CsKPdSi2 in P-6m2, #187; r2SCAN; formation energy -0.06 eV/atom
LaY2Au2Zn in I4mm, #107; TASK; density of states within about 0.4 eV of the Fermi level 0.566 states/eV per atom